Task: estimate the LAK on r2SCAN geometries result for an O atom (bonded to 2 In and 1 Ga; to 2 In and 2 Ga without the defect; 3.40 Å from the defect) at interstitial H (charge -1; as a hydroxyl; nearest metals In at 2.8 Å, In at 2.9 Å, Ga at 2.9 Å, In at 3.0 Å and In at 3.1 Å) in a-In-Ga-O (cation ratio In:Ga = 2:1) (remark: such values missed their lab check; a learned potential made the glass; metals trap two of the electrons, and in HSE06 such forms are almost never as stable as charge +1; includes a lasting rearrangement of the glass; the sign means little, as η is near 1).
Answer: electric quadrupole coupling constant C_Q of the O-17 nucleus -4.40 MHz

Task: estimate the binary-encounter-Bethe (BEB) theory on G0W0 levels//ωB97X-D3(BJ) result for gaseous V(OH)(OEt)3 (name: triethoxo(hydroxo)vanadium) (remark: not checked against measurements).
Answer: ionization rate constant K$_{iz}$ for Maxwellian electrons at T$_e$ = 2 eV 5.2e-16 m³/s, ionization rate constant K$_{iz}$ for Maxwellian electrons at T$_e$ = 3 eV 4.6e-15 m³/s, ionization rate constant K$_{iz}$ for Maxwellian electrons at T$_e$ = 5 eV 3.3e-14 m³/s and ionization rate constant K$_{iz}$ for Maxwellian electrons at T$_e$ = 10 eV 1.8e-13 m³/s

Q: What does ωB97X-D3(BJ) give for the saddle point for the gas-phase Pt(OH)F$_5$ + H$_2$O → Pt(OH)$_2$F$_4$ + HF protonolysis reaction (triplet pathway, step 1 of 2)?
A: The H-F bond distance (bond that forms during the reaction) is 0.95 Å and the hydrogen-fluorine bond order from Mayer analysis for the bond that the reaction forms is 0.88.

Task: estimate the r²SCAN result for an extra Ir atom in amorphous AlN (charge +1, mean over cells) (remark: a learned potential made the glass; an electronic state is unsure).
Answer: Bader net charge q$_B$ of Ir at the top of the migration barrier -0.51 e, net spin moment at the migration saddle point 0.0 μB, Ir nearest-neighbor distance at the top of the migration barrier 1.94 Å and strain energy of the glass at the transition state of migration 4.26 eV

Task: estimate the r2SCAN+rVV10//rev-vdW-DF2 result for the reaction HCOOH* → HCO* + OH* on Ru(0001) precovered with 1.3 hfac per nm² (1.59 nm² cell, hfac: hexafluoroacetylacetonate) (remark: the same calculation in rev-vdW-DF2 missed its lab check on clean surfaces' barriers).
Answer: E$_{TS}$ − E(separately adsorbed products) 0.85 eV

Task: estimate the RPBE//r2SCAN+rVV10 result for the reaction CH3* + H* → CH4(g) (recombinative desorption) at two neighbouring top atoms (C-CH3 and C-H) on otherwise H-covered diamond(111) (0.88 nm² cell) (remark: r2SCAN+rVV10 missed its lab check on barriers; a spin crossing wasn't calculated).
Answer: energy barrier 3.30 eV

Q: What does RPBE//rev-vdW-DF2 give for the reaction Ru(cyclo[CH2CHCHCHCHCH])* → Ru* + cyclo[CH2CHCHCHCHCH]* on Ru/Si-terminated CsCl-type RuSi(110) precovered with 14.4 Si per nm² (surface cell area 0.97 nm²) (remark: only an estimate, as no saddle converged)?
A: The barrier height from the adsorbed reactant to the transition state is 2.09 eV, the E$_{TS}$ − E(separately adsorbed products) is 1.73 eV and the coverage-induced shift of the transition-state energy from its clean-surface value, both relative to the gas phase is -1.28 eV.

Task: estimate the r²SCAN result for Ag diffusing interstitially in rhombohedral perovskite lanthanum aluminate (path: the lowest for long-range travel, charge +2) (remark: rough, as the host's stress is far from linear; the supercell may bias an open shell's anisotropy; depends on the cell's size; not checked against measurements).
Answer: slope of migration energy vs. tensile biaxial strain in the (001) plane -122 meV/%, (∂E$_m$/∂ε)_min over orientations, uniaxial stress along [100], tension positive -88 meV/% and (∂E$_m$/∂ε)_max over orientations, uniaxial stress along [100], tension positive 55 meV/%

Q: What does HISS give for vanadium incorporated on the Si sublattice complexed with Cl incorporated on the C sublattice in 4H-silicon carbide (on the quasi-cubic site of C and the quasi-cubic site of Si, net spin 1 μB at charge +3 and 2 μB at charge +2)?
A: The ΔQ (+3/+2) is 1.39 amu^½ Å and the largest single-atom relaxation between charge states +3 and +2 is 0.17 Å.

Task: estimate the optB88-vdW//rev-vdW-DF2 result for the reaction RhCl(CO)2* + Al* → Rh(CO)2* + AlCl* on Al/Rh-terminated RhAl(110) precovered with 15.8 Al per nm² (surface cell area 1.01 nm²) (remark: the same calculation in rev-vdW-DF2 missed its lab check on clean surfaces' barriers; the surface itself rearranges; a bond is so stretched that an adsorbate may be little more than its pieces; an adsorbed state may be short-lived; it may split as it lands; no saddle, as the path falls straight to the products; the top lies below the separated reactants or products).
Answer: E$_a$ along the proposed path (from separately adsorbed reactants) -0.34 eV

Task: estimate the r²SCAN result for the H-vacancy pair (H$_\text{i}$–V$_\text{Te}$) in CdTe (cadmium telluride) (most favourable atomic arrangement for each defect charge) (remark: not checked against measurements).
Answer: trap level E$_t$ − E$_v$ (1+/1-) 1.10 eV, pressure coefficient of the (+1/-1) transition level relative to the valence band maximum -127 meV/GPa and rate of change with pressure of E$_C$ − E$_T$ for the (+1/-1) level 207 meV/GPa

Q: What does rev-vdW-DF2//r2SCAN+rVV10 give for the reaction Hf(CO)* + CO(g) → Hf(CO)2* at a top Hf atom (originally bonded to 6 F; already out on the surface, 6.3 Å from its lattice site) on F-terminated m-HfO$_2$($\bar{1}$11) (18.3 F nm⁻²) (surface: rebuilt, cell area: 1.31 nm²) (remark: not checked against measurements; a state may be metastable; the surface has many rebuilt forms, and lower ones may exist; the surface is metastable, as it has a lower form)?
A: The ΔE$_{uptake}$ of the ligand is -0.30 eV.

Task: estimate the r2SCAN+rVV10 on r2SCAN geometries result for amorphous SiOₓ (x = 1.5) containing one interstitial Ag atom (in charge state -1, E$_F$ = (E$_{VBM}$ + E$_{CBM}$)/2, averaged over the most favourable site per cell) (remark: not checked against measurements; the glass is a bond-switching model).
Answer: E$_{sol}$ (ref. bulk Ag) 2.70 eV and solution energy referenced to the isolated Ag atom -0.47 eV

Task: estimate the PBE0-D3(BJ)//ωB97X-D3(BJ) result for gaseous TiCl3(dmae) (name: trichloro(2-dimethylaminoethoxo)titanium) (remark: not checked against measurements).
Answer: first vertical ionization energy 9.78 eV, IE_ad (rearranged cation structure) 7.99 eV, VEA 1.50 eV, electron affinity E(optimized neutral) − E(optimized anion) 2.08 eV and vertical detachment energy of the anion 2.51 eV

Task: estimate the PBEsol on HSE06 geometries result for the Mg-Ag pair (Mg$_\text{Zn}$–Ag$_\text{Zn}$) in ZnO (zinc oxide) (charge 0, spin 1/2, about C1 symmetry, nucleus: Zn with 4 O at 1.96 to 1.99 Å, 3.06 Å from the atom with the most spin).
Answer: quadrupole coupling constant of ⁶⁷Zn 6.14 MHz and net unpaired spin inside the atomic Voronoi polyhedron 0.008 electrons

Task: estimate the RPBE//rev-vdW-DF2 result for CH2CHNCCH2 adsorbed on Co/Si-terminated CoSi2(110) (remark: the same calculation in rev-vdW-DF2 missed its lab check; the surface itself rearranges).
Answer: adsorption energy, with more negative values meaning stronger binding -1.57 eV and ΔE$_f$ (vs. CH$_4$(g), NH$_3$(g), H$_2$(g)) 5.84 eV

Task: estimate the optB88-vdW//rev-vdW-DF2 result for AlCl3(ads) → AlCl2(ads) + Cl(ads) on Al-terminated Al3Ti(110) at an Cl precoverage of 10.0 nm⁻² (1.4 nm² cell) (remark: the same calculation in rev-vdW-DF2 missed its lab check on clean surfaces' barriers; the layer has a lower arrangement that the search missed; the surface itself rearranges; the layer rearranges into a higher form than its reference, and a lower one may exist; may include a further rebuilding of the surface; only an estimate, as no saddle converged; a reactant or product has no intact minimum).
Answer: apparent activation barrier, referenced to the gas-phase reactant 2.27 eV and coverage-induced shift of the transition-state energy from its clean-surface value, both relative to the gas phase 4.06 eV

Q: What does transition-state theory on RPBE//r2SCAN+rVV10 give for the etch step *NH2 + *NH → *N + NH3(g) (NH3 forming from NH2 and a neighbouring NH; once the site has reacted with 3 HBr) on clean (001)-oriented β-Mo$_2$N slab (1.44 nm² surface cell) (remark: not checked against measurements; its electronic state is in doubt; other bonds change too; r2SCAN+rVV10's magnetism here may be an artefact; the initial surface may have a lower form; the surface is metastable, as it has a lower form)?
A: The log10 k for crossing the barrier at 25 °C (k in s⁻¹) is -14.1, the log10 k for crossing the barrier at 250 °C (k in s⁻¹) is -2.3 and the log10 k for crossing the barrier at 600 °C (k in s⁻¹) is 4.0.

Task: estimate the PBEsol ΔSCF on r2SCAN+rVV10 geometries result for a C atom (bonded to H and 3 F) of intact adsorbed CHF3 on fluorinated m-HfO$_2$($\bar{1}$11) at a coverage of 18.3 F atoms nm⁻² (adsorbed at an areal density of 0.76/nm²) (remark: not checked against measurements; the surface is metastable, as it has a lower form).
Answer: C 1s CLS (ref. C bonded to H and 3 F in CHF$_3$ gas) -0.39 eV

Q: What does HSE06 on r2SCAN geometries give for an O atom (bonded to 1 In, 1 Ga and 1 Zn; 2.60 Å from the defect) at interstitial H (charge -1; as H on metal; nearest metals In at 1.8 Å, Zn at 2.0 Å, In at 2.6 Å, Ga at 3.0 Å and Ga at 3.2 Å) in amorphous In-Ga-Zn oxide (In:Ga:Zn = 4:1:1) (remark: such values missed their lab check; a learned potential made the glass; usually not the lowest form at this charge)?
A: The electric quadrupole coupling constant C_Q of the O-17 nucleus is 6.13 MHz.

Q: What does HSE06 give for a Si dangling bond (backed by three O) near the interface of SiO2 on Si(001) (model 2) (2.6 Å into the amorphous SiO2 from interface 1, total charge +1, reaction: Si-H → bare Si + H on a nearby anion) (remark: one path at one site in one model; this method missed its lab check)?
A: The transition-state energy relative to the neutral passivated site and a hole at the Si valence-band maximum is 3.67 eV.

Task: estimate the r²SCAN result for an O atom (bonded to 1 In and 2 Ga; 2.58 Å from the defect) at an O vacancy (charge +2; the missing O was bonded to 2 Ga; nearest metals Ga at 2.2 Å, Ga at 2.7 Å, Ga at 2.9 Å, In at 3.4 Å and In at 3.5 Å) in a-In-Ga-O (cation ratio In:Ga = 1:2) (remark: not checked against measurements; a learned potential made the glass; without the cell's charged background, about 0.2 eV higher per unit of positive charge; with the core hole its sign may differ).
Answer: O 1s binding energy shift in the initial-state approximation, relative to the O mean in the pristine film 0.33 eV and initial-state contribution to the O 1s binding energy shift, referenced to the same atom with no defect present 0.27 eV

Task: estimate the harmonic transition-state theory on RPBE//rev-vdW-DF2 result for the reaction Rh(cod)(Cp)* → Rh(cyclo[CCHCHCHCH])(cod)* + H* on Rh(211) precovered with 7.3 CO per nm² (1.78 nm² cell, cod: 1,5-cyclooctadiene) (remark: an adsorbate's ring lies on the surface, and has nearly left its metal; may be too fast, as any rise to the separated fragments isn't counted; the reactant is unbound in this method, so this means little).
Answer: decadic logarithm of the forward rate coefficient in s⁻¹ at 200 °C -5.4, decadic logarithm of the forward rate coefficient in s⁻¹ at 300 °C -2.2 and decadic logarithm of the forward rate coefficient in s⁻¹ at 400 °C 0.0

Task: estimate the optB88-vdW//rev-vdW-DF2 result for Al(C2H5)2F adsorbed on Al/Ru-terminated RuAl(110) (remark: the same calculation in rev-vdW-DF2 missed its lab check on binding energies).
Answer: harmonic free energy of adsorption at 10 Pa and 200 °C -0.55 eV, harmonic free energy of adsorption at 10 Pa and 300 °C -0.25 eV and harmonic free energy of adsorption at 10 Pa and 400 °C 0.05 eV

Task: estimate the r²SCAN result for Sn diffusing interstitially in cubic yttrium oxide (path: the lowest for long-range travel, charge +4) (remark: not checked against measurements).
Answer: migration energy 1.78 eV, activation volume for migration (positive when the barrier increases with pressure) 7.9 Å^3, biaxial strain sensitivity of the activation energy for migration, (001) plane, tension positive, signed minimum over orientations -307 meV/%, highest slope of migration energy vs. tensile biaxial strain in the (001) plane among hop orientations 75 meV/%, (∂E$_m$/∂ε)_min over orientations, uniaxial stress along [110], tension positive -222 meV/% and (∂E$_m$/∂ε)_max over orientations, uniaxial stress along [110], tension positive 125 meV/%

Task: estimate the HSE06 on r2SCAN geometries result for an excess Ga atom in non-crystalline TiO$_2$ (Fermi level in the centre of the gap) (remark: not checked against measurements; a learned potential made the glass).
Answer: most stable charge state 3 e

Task: estimate the transition-state theory on rev-vdW-DF2//r2SCAN+rVV10 result for the etch step (*N)2(*NH)Sn(NH2) + HCl(g) → (*N)2(*NH)SnCl + NH3(g) (HCl replacing NH2; Sn in place of the reacting Si atom) on β-Si$_3$N$_4$(0001) surface with 6.0 NH$_2$ groups and 6.0 NH groups per nm² (1.50 nm² surface cell) (remark: r2SCAN+rVV10 missed its lab check on barriers; a higher saddle may lie on the way; the saddle covers only a later part of the step).
Answer: log10 of the first-order rate constant (s⁻¹) for crossing the barrier from the path's starting structure at 25 °C 10.7 and log10 of the first-order rate constant (s⁻¹) for crossing the barrier from the path's starting structure at 250 °C 11.8

Task: estimate the ωB97M(2) with measured sublimation enthalpies and rev-vdW-DF2's formation energy of the solid result for the reaction 2 Ni(iPr-amd)2(g) + 7 Al(CH3)3(g) → Ni2Al3(s) + 4 Al(iPr-amd)(CH3)2(g) + 13/3 CH3CCH(g) + 65/6 H2(g) (iPr-amd: N,N'-diisopropylacetamidinate) (remark: the same calculation in ωB97M-V missed its lab check).
Answer: reaction enthalpy ΔH at T = 298 K 0.02 eV

Task: estimate the optB88-vdW//rev-vdW-DF2 result for the reaction H2* + Cl* → HCl* + H* on Si-terminated MnP-type RhSi(011) (axes b < a < c) precovered with 8.8 Cl per nm² (surface cell area 1.58 nm²) (remark: the same calculation in rev-vdW-DF2 missed its lab check on clean surfaces' barriers; it binds differently on the clean surface).
Answer: coverage-induced shift of the transition-state energy from its clean-surface value, both relative to the gas phase 0.55 eV

Task: estimate the rev-vdW-DF2 result for Nb_5 supported on CH$_3$-passivated Si(111), every top-layer Si atom capped by a single CH$_3$ (most stable cluster geometry obtained, surface reaction not included) (remark: the same calculation in r2SCAN+rVV10 missed its lab check; may include a change of the surface itself; rests on an intact structure that is metastable against reacting with the surface; the program warned about an electronic state; a cluster changed between flat and heaped in this method; the flat form isn't level).
Answer: energy released per atom on forming the adsorbed cluster from free gas-phase atoms (positive if exothermic) 4.34 eV

Q: What does r2SCAN-D4/SMD//B3LYP-D4 give for the aqueous AlCl2(H2O)-NHAl(OH)2(H2O) + H3PO4 reaction (Al–N cleavage, AlN cluster model) (3 further explicit waters, etchant at 1 mol/L, a path on which the metal first binds the new group) (remark: this method missed its lab check; includes the metal's uptake of water; the metal may hold too few waters; forms with a further bridge, which can be much lower, were left out)?
A: The free energy of the pre-reaction complex with respect to the isolated reactants at 25 °C is -34.4 kJ/mol, the Gibbs free energy of the first transition state (Al-O bond formation) relative to the separated reactants at 25 °C is -12.3 kJ/mol, the ΔG of the intermediate vs. separated reactants (bond intact, new ligand other than H2O on the metal, 25 °C) is -50.4 kJ/mol, the Gibbs energy at 25 °C of the second transition state, where the aluminum–nitrogen bond breaks, referenced to infinitely separated reactants is 1.8 kJ/mol and the Gibbs free energy of the product complex relative to the separated reactants at 25 °C is -120.3 kJ/mol.

Task: estimate the r2SCAN+rVV10 result for the reaction O(surface) + Br2(g) → 2 Br(surface) + 1/2 O2(g) on bromine-modified α-Al$_2$O$_3$(0001) (2.9 O/nm² of the bare surface replaced, each by 2 Br) (1.37 nm² surface cell) (remark: not checked against measurements; a rebuilt layer, which a real surface needn't reach).
Answer: avg. reaction energy, zero to current coverage -0.21 eV